Simulation summary

| crystal | symmetry | system | method | remark | result |
|---|---|---|---|---|---|
| Cd2MgO4Sn | Pmm2 | - | MACE-MPA-0 (machine-learned potential) | without LO-TO splitting | highest optical phonon frequency at Γ 524 cm-1 |
| CsKSe | F-43m | - | LDA | - | calculated lowest direct band-gap energy E_dir 2.313 eV |
| MoS4W | - | two-dimensional crystal, biaxial strain ε_∥ = +0.5% | r2SCAN | - | harmonic average of the effective mass of holes over crystal directions 2.167 m0; E_strain 0.709 meV atom⁻¹; mean in-plane stress (σ_xx + σ_yy)/2 (negative in compression) 0.899 N/m |
| KNaNbO6Ta | Pmmm | - | PBEsol | - | largest Ta–ligand distance in the first coordination shell 1.986 Å |
| Gd2O2Se | P-3m1 | -0.75% uniaxial strain along [0001] | PBEsol | without LO-TO splitting | highest optical phonon frequency at Γ 433 cm-1 |
| orthorhombic calcium bromide | - | ε_biax = +2.4% in the (100) plane | PBEsol | - | largest Ca–ligand distance in the first coordination shell 2.899 Å; out-of-plane strain ε_⊥ for the (100) orientation -2.873 % |
| Sb2Te3 | R-3m | - | PET-OMAD-S+D3(BJ) (machine-learned potential) | - | softest optical mode frequency at q = 0 (negative if unstable) 57.59 cm-1 |
| LuTaYZr | Pmm2 | ε_biax = -1.5% in the (001) plane | PBEsol | - | V/N 23.1 Å³/atom |
| CdMnTe2 | Cmmm | ε_biax = +2% in the (100) plane | PBE | - | V/N 27.0 Å³/atom |
| LuPb2AsSe6 | P4/mmm | - | revTPSS | doubtful: it includes the strain energy of another functional's geometry | E_form -0.38 eV atom⁻¹ |
| GeSi2 | P-3m1 | - | PBE | - | V/N 21.5 Å³/atom |
| Al2B4N5P | Cm | ε_biax = +0.8% in the (001) plane | rev-vdW-DF2 | - | E_strain 1.346 meV atom⁻¹; average in-plane normal stress (+ tensile, − compressive) 2.240 GPa |